With r2SCAN+rVV10, we obtain for SrSi7N10 [Pc, No. 7] a net magnetic moment of 0.00 μB per atom.

Calculations on BiWO4 [Cmcm, No. 63] with r2SCAN yield a net magnetic moment of 0.00 μB per atom.

With the study of adsorption in HSE06 (starting from r2SCAN's structures), we obtain for the (20-1) surface of Sc2GeO5 [C2/c, No. 15] (slab: large) an adsorption energy of O by HSE06 of 3.29 eV.

With r2SCAN, we obtain for the (20-21) surface of RbNi2In9 [P6/mmm, No. 191] (remark: on (20−21), nearest to Ni) a barrier to splitting gaseous H2 in r2SCAN of 0.093 eV.